DFT results

HISS+SOC run on SBr (Aea2), at 2 GPa finished: theoretical band gap = 3.40 eV
DD-r²SCANH+SOC run on ordered Ga0.75Al0.25P (P-4m2), same cell size and shape as Ga3AlAs4 finished: theoretical band gap = 2.16 eV
HSE06 run on KAgTiF6 (P312) finished: theoretical band gap = 4.62 eV
r²SCAN+D3(BJ)-ATM run on chalcopyrite CGSe, +1.6% [100] uniaxial strain finished: theoretical band gap = 0.60 eV; vs experiment: unstrained CuGaSe2 (chalcopyrite, I-42d): band gap 1.7 eV